DFT results

single Nb adatom on bare C54-TiSi2(001), surface reaction allowed by r2SCAN+rVV10 (remark: this method missed its lab check; may include a change of the surface itself; it reacts with the surface, and a lower structure may well be missing; the thin slab distorts; the surface is metastable, as it has a lower form) → E_bind vs. free atom (> 0 if bound) 8.69 eV
bare RuAl (110) substrate, C atom (bonded to 3 H and C) of intact adsorbed EtNH2, θ = 1.00 nm⁻² by PBEsol ΔSCF on r2SCAN+rVV10 geometries (remark: its lab check passed, but had no case like this) → E_B(C 1s) (E_F = 0, calibrated to one experimental line) 284.86 eV
Al3Sc [Pm-3m], Ta on Al's site at the coherent twin boundary on (111), a mirror twin, relative to its site in the bulk by r2SCAN (VASP) (remark: not checked against measurements) → segregation energy at a site with 8 aluminum and 4 scandium neighbours, 0.0 Å from the fault centre -0.009 eV, segregation energy at a site with 8 aluminum and 4 scandium neighbours, 2.3 Å from the fault centre -0.082 eV, segregation energy at a site with 8 aluminum and 4 scandium neighbours, 4.7 Å from the fault centre 0.019 eV
clean Mo(100) + 15.2 F/nm², recoil ejection of MoF3 from the surface, kick along the outward normal to the group MoF3 as a whole with ligands that it shared with its neighbours, which has 9 Mo-Mo and 3 F-Mo bonds to the surface and whose Mo lies 1.35 Å below the highest atom, 0.79 nm² cell at 0 K by r²SCAN → mean length of the Mo-Mo bonds anchoring it to the surface, before the kick 2.96 Å, mean length of its F–Mo bonds with the surface prior to the kick 2.08 Å, mean internal Mo-F bond length of the group before the kick 2.09 Å, sum of Bader charges over the group's atoms prior to recoil -0.94 e, initial Bader charge of the Mo recoil atom 0.89 e, mean Bader charge ⟨q_Mo⟩ of its bonding partners before the recoil 0.39 e
rhombohedral LaAlO3 [R-3c], Br interstitial migration, path: the lowest for long-range travel, charge -1 by r²SCAN (remark: rough, as the host's stress is far from linear; a rival form or path lies close; an unconfirmed saddle; it may have changed its form; not checked against measurements) → E_m at -2% biaxial (001) in-plane strain 1.535 eV, E_m under [100] uniaxial stress at -1% strain (most favourable orientation) 1.608 eV, E_m under [100] uniaxial stress at +1% strain (most favourable orientation) 1.711 eV
interstitial H in amorphous In-W oxide (In:W = 14:1), mean over sites by r2SCAN + transition-state theory (remark: a learned potential made the glass; not checked against measurements) → log10 k_hop(100 °C) in s⁻¹, minimum-E_a H⁺ transfer to a neighbouring O, defect charge +1 5.9, log10 k_hop(250 °C) in s⁻¹, minimum-E_a H⁺ transfer to a neighbouring O, defect charge +1 7.9, log10 k_hop(400 °C) in s⁻¹, minimum-E_a H⁺ transfer to a neighbouring O, defect charge +1 9.0
alpha-Al2O3 [R-3c], Zn on Al's site next to interstitial H, net spin 1 μB at charge +1 and 0 μB at charge 0 by r²SCAN (remark: such values missed their lab check) → effective mode energy in charge state +1, one-dimensional +1/0 configuration coordinate 34 meV, E(q = 0, R_eq of q = +1) − E(q = 0, R_eq of q = 0) 0.76 eV, S (q = 0, from the q = +1 geometry) 13, effective mode energy in charge state 0, one-dimensional +1/0 configuration coordinate 40 meV, emission linewidth at 0 K for electron capture by the +1 charge state 0.58 eV
bare Ti(0001) surface, ordered monolayer of the amine C4H11N (R-NH2 → RNH2*, R = butyl), 4.49 × 10¹⁴ molecules/cm², 1 per cell by rev-vdW-DF2 (remark: this kind of calculation missed its lab check; r2SCAN+rVV10's magnetism here may be an artefact; such changes were mostly too negative; without spin, though the layer may be magnetic) → work-function modification Δϕ due to the coating -2.66 eV